## SrMgSn2 [Pnma]
r²SCAN results
Bader partial charge averaged over Sr sites: 1.38 e
Bader partial charge averaged over Mg sites: 1.42 e
Bader partial charge averaged over Sn sites: -1.40 e

## Al$_{3}$TiY$_{2}$ [R-3m]
r²SCAN results
Bader partial charge averaged over Y sites: 1.40 e
Bader partial charge averaged over Ti sites: 0.55 e
Bader partial charge averaged over Al sites: -1.12 e

## C$_{6}$H$_{8}$NNaO$_{5}$ [Ima2]
r2SCAN+rVV10 results
Bader partial charge averaged over Na sites: 0.90 e
Bader partial charge averaged over C sites: 0.17 e
Bader partial charge averaged over O sites: -0.99 e
Bader partial charge averaged over N sites: 0.26 e
Bader partial charge averaged over H sites: 0.35 e

## BrCl$_{7}$Mn$_{3}$ [P3m1]
r2SCAN+U+rVV10 results
Bader partial charge averaged over Mn sites: 1.54 e
Bader partial charge averaged over Br sites: -0.58 e
Bader partial charge averaged over Cl sites: -0.57 e

## potassium metavanadate (KVO$_{3}$) [Pbcm]
r²SCAN results
Bader partial charge averaged over K sites: 0.88 e
Bader partial charge averaged over V sites: 2.24 e
Bader partial charge averaged over O sites: -1.04 e

## Co$_{2}$Sn$_{3}$Te$_{3}$ [R-3]
r²SCAN results
Bader partial charge averaged over Co sites: -0.20 e
Bader partial charge averaged over Sn sites: 0.52 e
Bader partial charge averaged over Te sites: -0.38 e

## LaSSn [P4/nmm]
r2SCAN+rVV10 results
Bader partial charge averaged over La sites: 1.76 e
Bader partial charge averaged over Sn sites: -0.42 e
Bader partial charge averaged over S sites: -1.33 e

## O$_{5}$Pr$_{9}$Sb$_{5}$ [P4/n]
r2SCAN+rVV10 results
Bader partial charge averaged over Pr sites: 1.78 e
Bader partial charge averaged over Sb sites: -1.77 e
Bader partial charge averaged over O sites: -1.43 e

## BeCrNd$_{3}$S$_{7}$ [P6$_{3}$]
r²SCAN results
Bader partial charge averaged over Nd sites: 1.98 e
Bader partial charge averaged over Be sites: 1.68 e
Bader partial charge averaged over Cr sites: 1.36 e
Bader partial charge averaged over S sites: -1.28 e

## Cs2NaGdAt6 [Fm-3m]
r2SCAN+rVV10 results
Bader partial charge averaged over Cs sites: 0.86 e
Bader partial charge averaged over Na sites: 0.85 e
Bader partial charge averaged over Gd sites: 1.79 e
Bader partial charge averaged over At sites: -0.72 e

## Ni$_{2}$Pd$_{5}$ [C2/c]
r²SCAN results
Bader partial charge averaged over Ni sites: 0.39 e
Bader partial charge averaged over Pd sites: -0.15 e

## La$_{5}$Mg$_{3}$ [P4/mmm]
r²SCAN results
Bader partial charge averaged over La sites: 0.40 e
Bader partial charge averaged over Mg sites: -0.67 e

## Cs5TlI6 [C2/m]
r2SCAN+rVV10 results
Bader partial charge averaged over Cs sites: 0.81 e
Bader partial charge averaged over Tl sites: 0.62 e
Bader partial charge averaged over I sites: -0.78 e

## AuTc$_{2}$Zr$_{3}$ [P4/mmm]
r²SCAN results
Bader partial charge averaged over Zr sites: 1.44 e
Bader partial charge averaged over Tc sites: -1.44 e
Bader partial charge averaged over Au sites: -1.44 e

## CuMg$_{4}$Zn$_{2}$ [R-3m]
r²SCAN results
Bader partial charge averaged over Mg sites: 1.47 e
Bader partial charge averaged over Cu sites: -1.52 e
Bader partial charge averaged over Zn sites: -2.18 e

## Y2Zn2In [Cmmm]
r²SCAN results
Bader partial charge averaged over Y sites: 1.53 e
Bader partial charge averaged over Zn sites: -0.95 e
Bader partial charge averaged over In sites: -1.18 e